First-principles data

When SiAs4Se8 [F-43m] is calculated with HSE06+D3, the cell volume per atom is 23.9 Å³/atom.

We ran r²SCAN+rVV10 on ErPdIn [P-62m] and found that its particle elongation (Gibbs–Wulff construction) is 1, its flatness of the equilibrium crystal shape is 1.07, its Wulff area ratio A_{hkl}/A_total for the dominant form is 47 %, its area-weighted mean surface energy from the Wulff construction is 1.45 J m⁻², its formation energy at a particle size of 5 nm is -0.684 eV atom⁻¹ and its equilibrium morphology sphericity is 0.96.

When CuGa7Si8O28 [P1] is calculated with r²SCAN, the maximum local magnetic moment is 1.01 μ_B, the saturation magnetic polarisation J_s is 0.00 T and the energy of the lowest non-ferromagnetic order relative to the ferromagnetic state is -6 meV per magnetic atom.

When Zn replacing Al (Zn_Al) in GaAl7N8 [Cm] is calculated with the study of a defect (r²SCAN, along one configuration coordinate), the defect luminescence FWHM at 300 K is 0.47 eV and the total Huang-Rhys (HR) factor of the defect centre is 6.4.